Computed values

[r2SCAN meta-GGA] Pb5SnZnSe7 (R3m), at 1.5 GPa: volume = 27 Å³/atom